Formula & Symmetry & System & Theory & Result \\
\hline
Zr₂NiGeSi & C2/m, no. 12 & +2.4% equibiaxial strain in (001) & SevenNet-l3i5 (machine-learned potential) & energy relative to the unstrained cell 13.54 meV/atom; mean in-plane stress, positive in tension 5.244 GPa \\
Ni2Ge & P63/mmc & +0.8% uniaxial strain along [11-20] & PET-OMAD-S (machine-learned potential) & energy relative to the unstrained cell 0.309 meV/atom; uniaxial stress, positive in tension 1.081 GPa \\
InAl5P6 & C222 & -2.25% biaxial strain in the (001) plane & GFN1-xTB (tight binding) & energy relative to the unstrained cell 7.066 meV/atom; mean in-plane stress, positive in tension -2.321 GPa \\
Sc₂ZrPd & P4/mmm, no. 123 & -0.5% equibiaxial strain in (001) & PET-OMAD-S (machine-learned potential) & energy relative to the unstrained cell 0.149 meV/atom; mean in-plane stress, positive in tension -0.214 GPa \\
Ru3Pd3Al5Sn & Cmm2 & +1% biaxial strain in the (001) plane & MACE-MPA-0 (machine-learned potential) & energy relative to the unstrained cell 2.519 meV/atom; mean in-plane stress, positive in tension 2.775 GPa \\
Pd₅AuAgIn₅ & Cm, no. 8 & +1% equibiaxial strain in (100), other strain components zero & PET-OMAD-S (machine-learned potential) & energy relative to the unstrained cell 2.863 meV/atom; mean in-plane stress, positive in tension 2.236 GPa \\
ZrIr₂Au & P4/mmm, no. 123 & +2% [001] uniaxial strain, lateral dimensions fixed & PET-OMAD-S (machine-learned potential) & energy relative to the unstrained cell 7.052 meV/atom; uniaxial stress, positive in tension 7.047 GPa \\
LaNi & Cmcm, no. 63 & +2% equibiaxial strain in (001) & CHGNet 0.3.0 (machine-learned potential) & energy relative to the unstrained cell 1.736 meV/atom; mean in-plane stress, positive in tension 0.625 GPa \\